monoclinic NF₇C (space group P2₁/m, no. 11)
functional: DFT-HSE06
computed least direct gap: 9.17 eV